Simulation summary

HSE06-D3(BJ)//r2SCAN+rVV10 gives the reaction SiCl3CH3(g) → SiCl2CH3* + Cl* (dissociative adsorption) at two neighbouring top atoms (bare Si and bare Si) on 4H-SiC(0001) that is otherwise covered with H (0.98 nm² cell) (remark: r2SCAN+rVV10 missed its lab check on barriers; a spin crossing wasn't calculated) a reverse barrier of 2.64 eV.